Compound; Symmetry; System; Method; Remark; Result; lab value
Ti5GaSi2; I4/mcm; -; DFT (r2SCAN); -; mean density of states in a window of roughly ±0.4 eV centred on E_F 1.040 states/eV per atom; -
MgZnSiO4; P2/m; -; SevenNet-0+D3(BJ) (machine-learned potential); -; heat of formation -2.4 eV per atom; -
Sc2HfIr2; P-3m1; (11-20) slab, 6.7 Å film; optB88-vdW; doubtful: it includes the strain energy of another functional's geometry; surface energy σ 1.8 J m-2; -
Zr3GaN2; P63/mmc; C substituting for N, 1 in 12; DFT-PBEsol; -; mean density of states in a window of roughly ±0.4 eV centred on E_F 0.437 states/eV per atom; -
Rb2PdH4; P42/mnm; -; DFT (r2SCAN); -; heat of formation -0.3 eV per atom; -
Ti4AgC3; P63/mmc; B substituting for C (site 2 of 2), 16.7% B; hybrid DFT (HSE06); -; mean density of states in a window of roughly ±0.4 eV centred on E_F 0.385 states/eV per atom; -
LaHf2Zn9; R-3m; neutral Zn vacancy (site 2 of 3), 36-atom cell; DFT-PBEsol; -; mean density of states in a window of roughly ±0.4 eV centred on E_F 0.695 states/eV per atom; -
potassium nitrite; P21/c; (001) slab, 13.4 Å film; DFT (LDA); -; valence band maximum below the vacuum level 5.1 eV; -
cubic cadmium telluride; -; Ru substituting for Cd, 1 in 16; hybrid DFT (HSE06); doubtful; "calculated largest energy gap near the Fermi level 0.501 eV; calculated ε(lowest unoccupied) − ε(highest occupied) 0.501 eV"; undoped CdTe (zinc blende, F-43m): band gap 1.5 eV
CaPdSn2; Cmcm; -; DFT (LDA); -; mean density of states in a window of roughly ±0.4 eV centred on E_F 0.367 states/eV per atom; -
Mg3Hf3Zr; P63/m; neutral Zr-site vacancy, 28-atom cell, from the pure elements; PET-OMAD-S (machine-learned potential); -; E_f 2.3 eV; -
SrCaTi2O6; Pmc21; P substituting for O (site 4 of 4), 1 in 24; r2SCAN+D3(BJ); -; "net spin magnetization integrated over the cell 1 μB; largest on-site spin moment 0.438 μB"; -
Ta8Ni; I4/mmm; (110) surface, 20.2 Å film; hybrid DFT (HSE06); -; E_vac − E_F 4.9 eV; -
D022 niobium trialuminide; I4/mmm; Ta substituting for Al (site 2 of 2), 1 in 27; r2SCAN+SOC; -; mean density of states in a window of roughly ±0.4 eV centred on E_F 0.257 states/eV per atom; -
Sr2Ir3AgGa4; C222; Al substituting for Ga (site 3 of 3), 1 in 12; DFT-PBEsol; -; "length of lattice vector a 6.089 angstrom; b-axis length 6.102 angstrom; cell parameter along the c axis 10.32 angstrom; avg. dopant–NN distance (5 neighbors) 2.523 angstrom; relative variation of the volume per atom 0.094 %"; -
bismuth oxytelluride; I4/mmm; In substituting for Bi, 10% In; DFT (r2SCAN); -; "length of lattice vector a 3.967 angstrom; cell parameter along the c axis 12.75 angstrom; avg. dopant–NN distance (4 neighbors) 2.265 angstrom; relative variation of the volume per atom -1.401 %"; -